According to DFT-PBEsol, Pd substituting for Cu in Co4NiCu [P-6] (1 in 6) has an electronic density of states near the Fermi level (within about 0.4 eV) of 1.020 states/eV per atom, a spin polarization around the Fermi energy of -65.99 % and a max. atomic spin moment ms of 1.703 Bohr magnetons.
At the PET-OMat-S (machine-learned potential) level, the Ag_In defect in Ti2In [I4/mmm] (1 out of 9) shows a substitution energy of 0.51 eV.
At the DFT-r2SCAN level, W4MoSi10 [C2/m] shows a computed VBM–CBM gap of 0.00 eV.
At the r²SCAN+SOC level, the Ga_Ge defect in Sc4Rh7Ge6 [Im-3m] (1 out of 12) shows an electronic density of states near the Fermi level (within about 0.4 eV) of 0.427 states/eV per atom.